With strained cells' stresses (r²SCAN), we obtain for Cu2AgSnP7 [No. 4] a longitudinal modulus, as AMSET was given it of 136 GPa.
Calculations on the (011) NaCdSb surface [No. 61] with DFT (r2SCAN) yield a surface energy of 0.43 J/m2.
With r²SCAN+rVV10, we obtain for K3AgAl4O8 [No. 4] a net magnetic moment of 0.00 μB/atom.
With DFT (r2SCAN), we obtain for CaGe3Si4 [No. 164] a density of 3.56 g/cm³, an energy above competing phases of 37 meV/atom and a cohesive energy of 4.22 eV/atom.
Calculations on the (110) surface of SiTe2O8 [P21] with DFT (r2SCAN) (remark: may be polar) yield a surface energy of 1.16 J/m2.
Calculations on the (100) CoZnIn2 surface [No. 136] (spin-unpolarized) with DFT (r2SCAN) yield a surface energy of 1.15 J/m2.
With DFT (r2SCAN), we obtain for cubic Laves phase YCo2 [No. 227] a net magnetic moment of 0.67 μB/atom. Measurements on YCo2 (amorphous) find a saturation moment per atom of 1.07 μB (per Co atom, extrapolated to 0 K).
Calculations on TlBi2 [No. 191] with linear response in PBEsol, with spin-orbit coupling yield an electron-phonon coupling λ, with spin-orbit coupling of 1.56.
With DFT (r2SCAN), we obtain for InGa12AlN14 [No. 26] a shear modulus of 109 GPa and a Young's modulus of 276 GPa.
With Boltzmann equation in r²SCAN, we obtain for ZrSiO4 (zirconium(IV) silicate) [No. 141] (temperature: 300, grain: 20) a mean lattice thermal conductivity at 300 K by the Boltzmann equation in r2SCAN of 21.52 W/(m K), a lattice thermal conductivity in its worst direction at 300 K by the Boltzmann equation in r2SCAN of 20.19 W/(m K), a ratio of the best direction's lattice thermal conductivity to the worst's at 300 K by the Boltzmann equation in r2SCAN of 1.20, a mean width of the phonons, as a share of their frequency, at 300 K by the Boltzmann equation in r2SCAN of 0.89 %, a share of the lattice thermal conductivity that is tunnelling between modes at 300 K by the Boltzmann equation in r2SCAN of 1.67 % and a mean lattice thermal conductivity in r2SCAN at 300 K in grains of 20 nm of 7.4 W/(m K). Measurements on it find a thermal conductivity of 6.1 W/(m K) (zircon, ceramic).
Calculations on Pb2Ce2N2Se3 [No. 166] with DFT (r2SCAN) yield a formation energy of -1.31 eV/atom.
Calculations on the (10-11) Y4Tc6RuRh surface [No. 164] with DFT (r2SCAN) yield a work function of 3.21 eV.
Calculations on MgNb2O6 (magnesium metaniobate) [No. 60] with r²SCAN, Reuss's bound at 300 K yield a Reuss bulk modulus at 300 K by r2SCAN of 143.4 GPa.
With DFT (r2SCAN), we obtain for In6WO12 [R-3] a lattice thermal conductivity in its best direction at 300 K by the Boltzmann equation in r2SCAN of 4.06 W/(m K).
With hybrid DFT (HSE06), we obtain for Pb3Hf2O9F2 [No. 15] a calculated least direct gap of 1.45 eV.
Calculations on the (11-28) Zr4BeB7 surface [No. 187] with DFT (r2SCAN) yield a work function of 3.77 eV.
Calculations on Li2Mn5O10 [No. 2] with Meep, on r²SCAN+U with the gap of HSE06 yield a wire-grid extinction ratio at 365 nm of 6.6 dB and a wire-grid transmittance at 365 nm of 82 %.
Calculations on PdSiSe3 [No. 12] with r²SCAN+rVV10 yield a density of 5.17 g/cm³, an energy above competing phases of -1 meV/atom and a cohesive energy of 3.93 eV/atom.
With strained cells' levels (r²SCAN, without spin-orbit coupling), we obtain for ZnPdO2 [No. 131] (temperature: 900, bands: hse06, carriers: electrons, doping: 19) an electrons' deformation potential of 4.3 eV.
Calculations on the (100) Cs2MgTiTe4 surface [No. 15] with r²SCAN+rVV10 yield a surface energy of 0.27 J/m2.
With G0W0@r²SCAN (with r²SCAN's spin-orbit coupling added), we obtain for ZnIn2SnO6 [No. 146] a calculated least direct gap by G0W0 with spin-orbit coupling of 3.37 eV and a calculated excess of the least direct gap over the band gap by G0W0 with spin-orbit coupling of 0.05 eV.
Calculations on NbO2Br [Pnma] with r²SCAN+rVV10 with independent particles and HSE06's gap yield a Abbe number of 11.6, a spread of the onset of absorption between polarisations of 0.09 eV, an electronic permittivity by independent particles of 5.29, a limiting solar efficiency of a film 500 nm thick of 4.6 % and an absorption coefficient at 589 nm of 0.00 per μm.
Calculations on the (150) V3SiC surface [No. 63] with DFT (r2SCAN) yield a surface energy of 2.42 J/m2.
With DFT (r2SCAN), we obtain for the (213) CaLaAgSe2S surface [No. 62] a surface energy of 0.65 J/m2.
With DFT (r2SCAN), we obtain for MgSc4Ti11N17 [P1] a volume of 10.1 Å³/atom.
Calculations on Ti3Nb2CN4 [P-3m1] with DFT (r2SCAN) yield a shear modulus of 194 GPa and a Young's modulus of 481 GPa.
With DFT (r2SCAN), we obtain for InO (indium(II) oxide) [No. 139] an electronic permittivity by r2SCAN of 5.24.
Calculations on cubic perovskite strontium metasilicate with hybrid DFT (HSE06) yield a calculated least direct gap of 5.53 eV, a calculated band gap with spin-orbit coupling of 4.84 eV, a density of 5.59 g/cm³ and an energy above competing phases of 310 meV/atom. When SrSiO3 (hexagonal SrSiO3) is measured, the density is 3.65 g/cm³ (single crystal).
Calculations on CaPt2SnO6 [P2/m] (temperature: 300) with hybrid DFT (HSE06) yield a lattice thermal conductivity in its best direction at 300 K by the Boltzmann equation in HSE06 of 33.31 W/(m K), a mean lattice thermal conductivity with one isotope of each element at 300 K by the Boltzmann equation in HSE06 of 30.84 W/(m K), a share of the heat-carrying phonons' scattering that is by four-phonon collisions at 300 K by the Boltzmann equation in HSE06 of 4.3 %, a free path beyond which half of the heat is carried at 300 K by the Boltzmann equation in HSE06 of 168.3 nm, a lattice thermal conductivity along a at 300 K by the Boltzmann equation in HSE06 of 27.13 W/(m K) and a lattice thermal conductivity along b at 300 K by the Boltzmann equation in HSE06 of 33.31 W/(m K).
With DFT (r2SCAN), we obtain for CoCu3 [P-6m2] a formation energy of 0.08 eV/atom.
With r²SCAN+rVV10, we obtain for the (012) ordered Hf0.25Zr0.5Ti0.25O2 surface [No. 4] a surface energy of 1.35 J/m2.
With DFT (r2SCAN), we obtain for KLuO2 [No. 166] a net magnetic moment of 0.00 μB/atom.